DFT results

compound; case; method; remark; result
α-cristobalite SiO2(101) surface with 4.9 single silanol groups per nm²; "band of the bend of OH bonded to Si (mixed with the Si-O stretch of OH bonded to Si; motion of the slab's own bonds; one mode per cell) at the reacting site before the step O-H* + Si(nPr)Cl3 → O-SiCl3* + C3H8, 1.6 nm² cell"; r2SCAN+rVV10; such values missed their lab check in r2SCAN+rVV10; harmonic normal-mode frequency 983 cm-1
bare GaN(10-10); band of the antisymmetric deformation of CH3 bonded to Si (6 modes per cell) at the reacting site after the step SiMe3(NMe2) → SiMe3* + NMe2*, 1.0 nm² cell; r2SCAN+rVV10; the product may have lower forms; "mean harmonic wavenumber weighted by IR intensity 1448 cm-1; harmonic frequency of the deuterated isotopologue (D replacing H) 1049 cm-1"
clean Mo(110); "band of the rock of CH3 bonded to Ga and Mo (the lower in wavenumber of 2 such; one mode per cell) at the reacting site after the step GaMe3 → GaMe2* + Me*, 1.1 nm² cell"; GGA-PBEsol; "such values missed their lab check in r2SCAN+rVV10; the product may have lower forms"; harmonic normal-mode frequency 579 cm-1
OH-covered monoclinic HfO2(-111) (2.3 terminal OH nm⁻², 2.3 bridging OH nm⁻²); "band of the skeletal bend at CH bonded to two C and Ru (mixed with the antisymmetric Ru-C stretch of CH bonded to two C and Ru; one mode per cell) at the reacting site after the step O-H* + Ru(EtCp)(dmpd) → O-Ru(EtCp)* + Hdmpd (dmpd = 2,4-dimethylpentadienyl), 1.3 nm² cell"; r2SCAN+rVV10; "such values missed their lab check in r2SCAN+rVV10; the product may have lower forms"; "harmonic normal-mode frequency 588 cm-1; harmonic frequency of the deuterated isotopologue (D replacing H) 519 cm-1"